Calculated properties

r2SCAN shifted to the HSE06 gap gives the lithium yttrium neptunium selenide Li3YNp2Se6 (space group C2/m, #12) a refractive index at 589 nm (perpendicular to the ab plane) of 2.56, a refractive index at 589 nm (along a) of 3.31 and a refractive index at 589 nm (along b) of 3.32.
r2SCAN shifted to the HSE06 gap + spin-orbit coupling gives the bismuth copper platinum sulfide BiCuPtS3 (space group P212121, #19) a refractive index at 589 nm (along a) of 4.39, a refractive index at 589 nm (along b) of 4.07 and a refractive index at 589 nm (along c) of 4.40.